Computed values

When Sc6Au5Ga in Cmmm, #65 is calculated with vdW-DF3-opt1 (remark: doubtful: it includes the strain energy of another functional's geometry), the energy of formation is -0.8 eV per atom.
When Pt2Ga2Al(10-10) surface in P-3m1, #164 (11.0 Å film) is calculated with MS-PBEl (remark: doubtful: it includes the strain energy of another functional's geometry), the surface energy is 1.6 J/m².
When In substituting for Ti (site 1 of 2) in Hf2ZrTi2S10 in P3m1 (1 in 6) is calculated with rVV10, the calculated gap between filled and empty levels is 0.000 eV.
We ran r2SCAN+D3(BJ) on Hf2S in P-3m1, #164 and found that its volume is 19 Å³ per atom.